First-principles data

Q: What does AM05 give for WP (P63/mmc)?
A: The density of states within about 0.2 eV of the Fermi energy is 0.947 states/eV per atom and the mean Fermi velocity ⟨v$_F$⟩ is 4.117 10⁵ m/s.

Task: estimate the LDA (VWN) result for tetragonal Al5 Co1 Ni4 (P4/mmm, no. 123) (on the lattice of Ni4AgAl5).
Answer: density of states within about 0.2 eV of the Fermi energy 0.496 states/eV per atom

Task: estimate the TM result for monoclinic Ag3 Pd2 Sn1 (C2, no. 5) (at 10 GPa).
Answer: density of states within about 0.2 eV of the Fermi energy 0.330 states/eV per atom

Q: What does DFT-HSE06 give for orthorhombic Cr1 Ta1 Ti1 (Imma, no. 74)?
A: The density of states within about 0.2 eV of the Fermi energy is 0.592 states/eV per atom, the G$_{Hill}$ is 66.84 GPa, the polycrystalline Young's modulus (Hill) is 180.3 GPa, the polycrystalline Poisson's ratio ν (Hill average) is 0.349, the longitudinal sound speed in the polycrystalline material is 5.301 km s⁻¹ and the aggregate shear-wave velocity V$_S$ is 2.554 km s⁻¹.

Q: What does WC give for tetragonal Bi1 K1 Nb2 O6 (I$\bar{4}$2m, no. 121)?
A: The density of states within about 0.2 eV of the Fermi energy is 0.338 states/eV per atom.

Q: What does vdW-DF-cx give for rhombohedral In3 S4 (R$\bar{3}$m, no. 166)?
A: The density of states within about 0.2 eV of the Fermi energy is 0.157 states/eV per atom.

Task: estimate the DFT-HSE06 result for orthorhombic Co6 Ta1 W1 (Pmm2, no. 25).
Answer: density of states within about 0.2 eV of the Fermi energy 0.408 states/eV per atom, degree of spin polarisation around E$_F$ -17.82 % and largest atomic spin magnetic moment 1.565 Bohr magnetons

Task: estimate the HISS result for cubic Ca8 Co1 (Fm$\bar{3}$m, no. 225) (remark: doubtful).
Answer: density of states within about 0.2 eV of the Fermi energy 0.570 states/eV per atom

Task: estimate the rMS-RPBEl result for Sr2Pt2SiGe5 (Amm2).
Answer: density of states within about 0.2 eV of the Fermi energy 0.316 states/eV per atom

Q: What does HISS give for WIr2 (C2/m)?
A: The density of states within about 0.2 eV of the Fermi energy is 0.496 states/eV per atom.

Task: estimate the PBEsol+SOC result for hexagonal Hf1 P1 Ti1 (P$\bar{6}$2m, no. 189) (+1% uniaxial strain along [11-20]).
Answer: density of states within about 0.2 eV of the Fermi energy 0.915 states/eV per atom

Q: What does TM give for Ti2ZnGa (P4/mmm)?
A: The density of states within about 0.2 eV of the Fermi energy is 0.892 states/eV per atom and the mean Fermi velocity ⟨v$_F$⟩ is 2.568 10⁵ m/s.